Computed values

monoclinic yttrium scandium aluminum nitride YSc₃Al₂N₆ (space group P2/m, #10), neutral Y(Sc) (site 2 of 2), 24-atom cell / HISS / calculated largest eigenvalue gap in the neighborhood of the Fermi level: 1.890 eV / calculated highest occupied to lowest unoccupied eigenvalue gap: 1.890 eV
monoclinic MgCd₃SSe₃ (space group Cm, #8) / SOGGA11-X / calculated largest eigenvalue gap in the neighborhood of the Fermi level: 3.776 eV / calculated highest occupied to lowest unoccupied eigenvalue gap: 3.776 eV
triclinic lead cadmium mercury selenide PbCd₂Hg₂Se₅ (space group P1, #1) / B3PW91 / calculated largest eigenvalue gap in the neighborhood of the Fermi level: 1.761 eV / calculated highest occupied to lowest unoccupied eigenvalue gap: 1.761 eV
CaSn2O3 (space group Pnma) / vdW-DF2 / calculated largest eigenvalue gap in the neighborhood of the Fermi level: 1.653 eV / calculated highest occupied to lowest unoccupied eigenvalue gap: 1.653 eV
rhombohedral cadmium mercury oxide Cd₂HgO₃ (space group R3̄m, #166) / DFT-HSE06 / calculated largest eigenvalue gap in the neighborhood of the Fermi level: 1.364 eV / calculated highest occupied to lowest unoccupied eigenvalue gap: 1.364 eV
RaPo3 (space group P4/mbm), Sb substituting for Po (6-fold site), 1 in 24 / DFT-HSE06 (remark: doubtful: the cells may be in different spin or electronic states, so their differences needn't come from the stated change) / calculated largest eigenvalue gap in the neighborhood of the Fermi level: 0.976 eV / calculated highest occupied to lowest unoccupied eigenvalue gap: 0.000 eV
LiNbO3-type zinc metatitanate (space group R3c, #161), Ta(Ti), 1 in 14 / DD-RSH-CAM / calculated largest eigenvalue gap in the neighborhood of the Fermi level: 3.902 eV / net spin magnetisation per cell: 1 μ_B / largest single-site spin moment (m_max): 0.279 μ_B; vs measured: undoped ZnTiO3 (R-3): band gap = 3.1 eV
monoclinic GeSi₇ (space group C2/m, #12) / DFT-r2SCAN (remark: doubtful) / calculated largest eigenvalue gap in the neighborhood of the Fermi level: 0.601 eV / calculated highest occupied to lowest unoccupied eigenvalue gap: 0.601 eV